* tetragonal NiRuSi (P4/nmm, tetragonal): HSE (remark: doubtful: it includes the strain energy of another functional's geometry) ΔE_f -0.57 eV atom⁻¹
* monoclinic Cl4K2RbTl (P2/m, monoclinic): AM05 ΔE_f -1.82 eV atom⁻¹
* orthorhombic CH3SnNO (Pnma, orthorhombic): HSE06+D3(BJ) (remark: doubtful: it includes the strain energy of another functional's geometry) ΔE_f -0.11 eV atom⁻¹
* monoclinic Mg2PbSe4Sn (P2/m, monoclinic): PET-OMat-S (machine-learned potential) ΔE_f -0.83 eV atom⁻¹
* Ag8Ge (I4/mmm): BLYP (remark: doubtful: it includes the strain energy of another functional's geometry) ΔE_f 0.13 eV atom⁻¹
* tetragonal Ga4Ir8LiMgZn2 (I4/mmm, tetragonal): r²SCAN ΔE_f -0.43 eV atom⁻¹
* tetragonal Cs3O4Tc (I-42m, tetragonal): GGA-PBEsol ΔE_f -1.62 eV atom⁻¹
* rhombohedral AlRh4Sc2Zn (R-3m, rhombohedral): MS-B86bl (remark: doubtful: it includes the strain energy of another functional's geometry) ΔE_f -0.95 eV atom⁻¹
* cubic CrNi2Sn (Pm-3m, cubic): r²SCAN (remark: not the ground state; doubtful: it includes the strain energy of another functional's geometry) ΔE_f 0.07 eV atom⁻¹
* hexagonal CoFeGe3Mn3 (P6322, hexagonal): r²SCAN (remark: doubtful: it includes the strain energy of another functional's geometry) ΔE_f -0.13 eV atom⁻¹
* monoclinic Cu2HfS8Zr2 (C2/m, monoclinic): r²SCAN ΔE_f -1.25 eV atom⁻¹
* monoclinic BGa3P2Sb2 (Cm, monoclinic): SevenNet-l3i5 (machine-learned potential) ΔE_f -0.08 eV atom⁻¹